Computed values

SrHoInBr6 (space group P-31c, no. 163)
functional: r2SCAN+rVV10
conduction-band effective mass: 1.20 m_e

BaTiF6 (barium hexafluorotitanate) (space group R-3, no. 148)
functional: r2SCAN
energy above the ground-state hull: 59 meV per atom
atomization energy per atom: 5.41 eV atom⁻¹
calculated density: 3.82 g/cm³

Y3UZr2N6 (space group C2/m, no. 12)
functional: r2SCAN
theoretical energy band gap: 0.00 eV

Y2ZrIr2In3 (space group Amm2, no. 38)
functional: r2SCAN
cell volume per atom: 22.0 Å3/atom